| crystal | symmetry | system | method | result |
|---|---|---|---|---|
| cubic ZnLiP | F-43m | - | r2SCAN | net magnetic moment 0.00 μB per atom |
| 1T-TaS2 | - | wavelength: 1550, thickness: 10 | r2SCAN | least plasma energy over polarisations 1.81 eV; ratio of the second-greatest to the greatest of the three principal plasma energies 1; reflectance at 1550 nm 66 %; plasmonic quality −ε1/ε2 at 1550 nm 3.46; lightness L* 71; redness a* -3 |